Computed values

When the (001) surface of K2VO2F3 [Pnma] (ending in K over F) is calculated with DFT-r2SCAN, the direction-averaged surface stress (tensile positive) is 0.0 N/m.